Compound, Space group, Theory, Result
Rb3Ag3MgCl8, R-3m, r2SCAN+rVV10, hole mass (in the ab plane) 4.1 m_e; hole mass (along c) 9.0 m_e
MgZrRuIr, F-43m, r2SCAN, shear modulus 80.8 GPa; Young's modulus 211 GPa; Poisson ratio 0.30; density 10.5 g/cm³; hydrostatic bulk modulus 178 GPa; universal anisotropy index 0.00